First-principles data

compound	system	theory	remark	O 1s binding energy shift without final-state effects, relative to the O average in the defect-free film [eV]	O 1s binding energy shift without final-state effects, relative to the same atom in the absence of the defect [eV]
low-density a-InGaZnO$_{4}$ (ρ = 5.24 g/cm³)	O atom (bonded to 1 In, 1 Ga and 1 Zn; 3.23 Å from the defect) at an O vacancy (charge 0; the missing O was bonded to 2 In and 2 Zn; nearest metals In at 1.7 Å, Zn at 1.9 Å, In at 2.1 Å, Zn at 2.1 Å and Ga at 3.4 Å)	r²SCAN	not checked against measurements; a learned potential made the glass; with the core hole its sign may differ	-0.39	-0.34
amorphous multicomponent oxide with In, Ga and Zn cations in a mole ratio of 2:1:1	O atom (bonded to 2 In and 1 Ga; 2.26 Å from the defect) at an O vacancy (charge +2; the missing O was bonded to 1 In and 2 Ga; nearest metals Ga at 2.3 Å, In at 2.5 Å, Ga at 2.6 Å, In at 3.1 Å and In at 3.6 Å)	r²SCAN	not checked against measurements; a learned potential made the glass; without the cell's charged background, about 0.2 eV higher per unit of positive charge; with the core hole its sign may differ	-0.07	0.04
amorphous multicomponent oxide with In, Ga and Zn cations in a mole ratio of 5:1:3	O atom (bonded to 2 In and 2 Zn; 3.62 Å from the defect) at interstitial H (charge +1; as a hydroxyl; nearest metals Zn at 2.3 Å, In at 2.6 Å, In at 2.7 Å, In at 2.8 Å and In at 2.9 Å)	r²SCAN	not checked against measurements; a learned potential made the glass; without the cell's charged background, about 0.2 eV higher per unit of positive charge; with the core hole its sign may differ	-0.04	-0.04
amorphous multicomponent oxide with In, Ga and Zn cations in a mole ratio of 4:1:1	O atom (bonded to 2 In and 2 Ga; 3.36 Å from the defect) at an O vacancy holding one H (charge +1; as H on metal; the missing O was bonded to 2 In and 2 Ga; nearest metals Ga at 1.8 Å, Ga at 2.0 Å, In at 2.3 Å, In at 2.4 Å and Ga at 3.4 Å)	r²SCAN	not checked against measurements; a learned potential made the glass; without the cell's charged background, about 0.2 eV higher per unit of positive charge; with the core hole its sign may differ	0.20	0.13
amorphous multicomponent oxide with In, Ga and Zn cations in a mole ratio of 2:2:1	O atom (bonded to 1 In and 2 Ga; 3.14 Å from the defect) at interstitial H (charge +1; as a hydroxyl; nearest metals Zn at 2.4 Å, In at 2.4 Å, Zn at 2.6 Å, Ga at 2.7 Å and Zn at 2.9 Å)	r²SCAN	not checked against measurements; a learned potential made the glass; without the cell's charged background, about 0.2 eV higher per unit of positive charge; with the core hole its sign may differ	0.39	0.17
amorphous multicomponent oxide with In, Ga and Zn cations in a mole ratio of 2:1:2	O atom (bonded to 1 In, 1 Ga and 2 Zn; 3.12 Å from the defect) at interstitial H (charge -1; as a hydroxyl; nearest metals Ga at 2.5 Å, Ga at 2.6 Å, Zn at 2.7 Å, Zn at 2.7 Å and Zn at 3.0 Å)	r²SCAN	not checked against measurements; a learned potential made the glass; it may ionize in a larger cell; metals trap two of the electrons, and in HSE06 such forms are almost never as stable as charge +1; includes a lasting rearrangement of the glass; without the cell's charged background, about 0.2 eV higher per unit of positive charge; with the core hole its sign may differ	0.06	-0.14
amorphous In-Ga-Zn oxide (In:Ga:Zn = 3:1:1)	O atom (bonded to 2 In, 1 Ga and 1 Zn; 3.16 Å from the defect) at interstitial H (charge +1; as a hydroxyl; nearest metals Zn at 2.4 Å, In at 2.6 Å, Ga at 2.7 Å, In at 3.1 Å and In at 3.1 Å)	r²SCAN	not checked against measurements; a learned potential made the glass; without the cell's charged background, about 0.2 eV higher per unit of positive charge; with the core hole its sign may differ	0.01	0.10
amorphous Ga2O3	O atom (bonded to 3 Ga; 3.66 Å from the defect) at interstitial H (charge -1; as H on metal; nearest metals Ga at 1.5 Å, Ga at 2.7 Å, Ga at 2.9 Å, Ga at 3.1 Å and Ga at 3.4 Å)	r²SCAN	not checked against measurements; a learned potential made the glass; usually not the lowest form at this charge; without the cell's charged background, about 0.2 eV higher per unit of positive charge; with the core hole its sign may differ	-0.13	0.03